Computed values

(001) Mn<sub>2</sub>Ba<sub>2</sub>OSe<sub>2</sub>F<sub>2</sub> surface (space group I4/mmm, tetragonal), terminated by a half-occupied layer of Se over Ba, from the bulk band edges
functional: HSE
ionization potential (IP): 5.8 eV